PbWSi2O8 [Pm]; DFT-PBE (remark: doubtful); electron effective mass m*: 1.53 m0
ScCsRb2F6 [I4/m], ε_biax = +2.4% in the (110) plane, all other strains zero; DFT (LDA); electron effective mass m*: 0.49 m0